DFT results

r2SCAN+SOC gives substitutional Sn on the Si site (Sn_{Si}) in RhV₆Si (space group Pm-3) (sublattice concentration 1/4) a density of states within about 0.4 eV of the Fermi level of 1.044 states/eV per atom.
r2SCAN gives MnAl (space group P4/mmm) a magnetic moment of 1.27 μB per atom.
HSE06 predicts that Pt₈AlMg₁₅ (space group Imm2) has a density of states within about 0.4 eV of the Fermi level of 0.279 states/eV per atom.
r2SCAN+SOC gives substitutional Al on the Ge site (AlGe) (site 1 of 3) in RhNi₃La₂Ge₄ (space group C222) (sublattice concentration 1/12) a density of states within about 0.4 eV of the Fermi level of 0.580 states/eV per atom.
PET-OMAD-S (machine-learned potential) gives Rh₃Ti₂ (space group I4/mmm) (remark: without LO-TO splitting) a highest zone-center phonon of 289 cm⁻¹.
r2SCAN predicts that a neutral La antisite on the Ca site (LaCa) in Rh₂LaCa (space group P4/mmm) (relative to the pure elements, supercell of 32 atoms) has a formation energy of -0.53 eV.
PBEsol predicts that EuCdPb (space group P63mc) has a formation energy of -0.49 eV per atom.
HSE06 predicts that the (100) surface of Pd6CuAs (space group I4/mmm) (4.0 Å film) has a calculated band gap of 0.00 eV.
LDA gives MoTi₃C₃N (space group R3m) (remark: doubtful: it includes the strain energy of another functional's geometry) a formation energy of -1.05 eV per atom.
PBEsol+SOC predicts that the (110) surface of Cu₄NiRh (space group P4/mmm) (t_film = 3.6 Å) has a surface energy of 2.10 J/m².
r2SCAN+SOC gives a neutral La antisite on the Rh site (LaRh) in Rh₂La₅Ge (space group Fmmm) (relative to the pure elements, supercell of 32 atoms) a formation energy of 2.96 eV.
PBEsol predicts that the (101) surface of tetragonal scheelite bismuth vanadate (t_film = 14.0 Å) has a surface energy of 0.45 J/m².
LDA predicts that ordered CsRbK₀.₅Na₀.₅As (space group P3m1) has a density of states within about 0.4 eV of the Fermi level of 0.651 states/eV per atom.
SevenNet-l3i5 (machine-learned potential) gives ordered Ni₃Cu₂Al₀.₅Ga₀.₅ (space group C2/m) a volume of 11.4 Å³ per atom.
r2SCAN gives the neutral Ag self-interstitial (Agᵢ) in Ag₂Au₁₀Ca (space group P-1) (relative to the pure elements, supercell of 26 atoms) a formation energy of 0.40 eV.
r2SCAN predicts that a neutral Ag antisite on the Cu site (AgCu) in Cu₂AgPt₉ (space group P4/mmm) (relative to the pure elements, supercell of 48 atoms) has a formation energy of 0.65 eV.